Computed values

Calculations on B2 iron rhodium(110) surface [Pm-3m] (6.3 Å thick film) with GGA-PBEsol yield a magnetic moment per atom of 2.13 μB per atom.
With DFT-LDA, we obtain for V2MnFe(110) surface [P4/mmm] (6.0 Å thick film) a magnetic moment per atom of 0.08 μB per atom.
With DFT-LDA, we obtain for a (010)-oriented surface of tricobalt boride (Co3B) [Pnma] (9.8 Å thick film) a magnetic moment per atom of 0.83 μB per atom.
Calculations on a film, in (11-20) orientation, of CoPd (approx. thickness 8 Å, Pt instead of the outermost Pd) with GGA-PBE yield a magnetic moment per atom of 1.13 μB per atom.
Calculations on CoPdGe(100) surface [P4/nmm] (8.9 Å thick film) with optB88-vdW yield a magnetic moment per atom of 0.22 μB per atom.
Calculations on CoPd2Ni(110) surface [Pmm2] (8.5 Å thick film) with WC yield a magnetic moment per atom of 0.84 μB per atom.
With GGA-PBE, we obtain for CoAgCu3(010) surface [Imm2] (3.7 Å thick film) a magnetic moment per atom of 0.38 μB per atom.
Calculations on Fe2Ni3(100) surface [C2/m] (3.6 Å thick film) with DFT-LDA yield a magnetic moment per atom of 1.57 μB per atom.